r²SCAN+rVV10//rev-vdW-DF2 predicts that the surface step CH₃OH* → CH₃* + OH* on Ru (0001) precovered by 1.9 (Cp) per nm² (A = 1.59 nm²) (remark: the same calculation in rev-vdW-DF2 missed its lab check on clean surfaces' barriers) has an activation barrier from the adsorbed reactant of 1.80 eV, a reverse activation barrier from the separately adsorbed products of 2.84 eV and an energy of the transition state relative to the gas-phase reactant of 1.04 eV.